First-principles data

Compound & Theory & Remark & Electron barrier [eV] & Hole barrier [eV] \\
\hline
Gd3Si5/Si(111) contact, with segregated Ga & r2SCAN with HSE06 band edges & this method failed its lab check; 4f levels left out & 0.75 & 0.37 \\